First-principles data

InGaZnO4 (P2/m, no. 10), Ga(Zn)-O(i), ordered-cation model, N↑ − N↓ equivalent to 0 μB at q = +1 and 1 μB at q = 0, q = +1 not in its lowest-energy configuration but a metastable one | DFT-r2SCAN (remark: one charge is never the lowest (negative U); the pair isn't bound at some charges; from an extrapolated curve; such values missed their lab check) | structural relaxation energy of the q = +1 state from the atomic positions of the q = 0 state: 1.71 eV | structural relaxation energy of the q = 0 state from the atomic positions of the q = +1 state: 3.45 eV
fluorinated m-ZrO2(-111) with 18.0 F/nm², reaction Zr(hfac)2* + F* + Hhfac(g) → Zr(hfac)3* + HF(g) at a top Zr atom (originally bonded to 6 F; already out on the surface, 6.4 Å from its lattice site), 1.33 nm² cell of a rebuilt version of the surface | ωB97M-V//r2SCAN+rVV10 (remark: not checked against measurements; crowded by its periodic images; the surface has many rebuilt forms, and lower ones may exist; the surface is metastable, as it has a lower form) | reaction energy of ligand uptake: 0.03 eV
AlN, Y(Al)-Zr(Al), charge -1, spin 1, about Cs symmetry, nucleus: Al with 4 N at 1.88 to 1.90 Å, 5.41 Å from the atom with the most spin, mean of 2 alike | DD-PBE0 on HSE06 geometries (remark: sensitive to the k-mesh) | aluminum-27 nuclear quadrupole coupling eQV_zz/h: 1.71 MHz | ∫(ρ↑ − ρ↓) dV over the atom's Voronoi cell: 0.002 electrons
layered hexagonal (held flat) AlN with C on 4.17% of the anion sites and O on 4.17% of the anion sites, no applied stress or strain, modeled with an Al48C2N44O2 cell | DFT-r2SCAN (remark: not checked against measurements) | cell length a: 3.295 angstrom | c-axis length: 4.163 angstrom